First-principles data

According to PBEsol on HSE06 geometries, the Mg–W complex (Mg_Zn–W_In) in monoclinic IGZO (P2/m, #10) (Ga and Zn ordered in rows, charge +1, spin 1, on the In site with 6 O at a mean 2.19 Å, about C1 symmetry, nucleus: Mg with 5 O at 1.96 to 2.21 Å, part of the defect, 3.57 Å from the atom with the most spin) (remark: sensitive to the k-mesh) has a ²⁵Mg nuclear quadrupole coupling constant of 3.35 MHz and a Voronoi atomic spin population ρ of 0.001 electrons. At the HSE06 level, substitutional Re on the Mg site (Re_Mg) in magnesium oxide (charge +2, spin 3/2, about Oh symmetry, nucleus: Mg with 6 O at 2.05 to 2.15 Å, 3.04 Å from the atom with the most spin, mean of 12 alike) shows a ²⁵Mg nuclear quadrupole coupling constant of -2.17 MHz, an electric field gradient asymmetry parameter of 0.44, a Voronoi atomic spin population ρ of 0.002 electrons and a site-projected net spin of s character (PAW sphere) of 0.001 electrons. According to r2SCAN on HSE06 geometries, the C–Mg complex (C_Al–Mg_Al) in sapphire (alumina) (charge -1, spin 1/2, about C1 symmetry, nucleus: Mg with 6 O at 1.94 to 2.10 Å, part of the defect, 2.96 Å from the atom with the most spin) has a ²⁵Mg nuclear quadrupole coupling constant of 7.13 MHz and a Voronoi atomic spin population ρ of 0.002 electrons. At the r2SCAN on HSE06 geometries level, substitutional Mg on the Ge site (Mg_Ge) in α-quartz germanium dioxide (P3_121, #152) (charge +2, spin 2, about C1 symmetry, nucleus: Mg with 5 O at 2.00 to 2.24 Å, part of the defect, 3.42 Å from the atom with the most spin) (remark: a lower, rearranged state exists; the ground state is unsure) shows a ²⁵Mg nuclear quadrupole coupling constant of -12.4 MHz and a Voronoi atomic spin population ρ of -0.010 electrons.